Calculated properties

Crystal  Symmetry  Functional  Interband ε2 (0.5 eV)  Interband ε2 (0.75 eV)  Interband ε2 (1 eV)  Interband ε2 (1.25 eV)  Interband ε2 (1.5 eV)  Interband ε2 (2 eV)
ScMg5Cu6  Cmmm  r2SCAN  126  62  47  36  24  15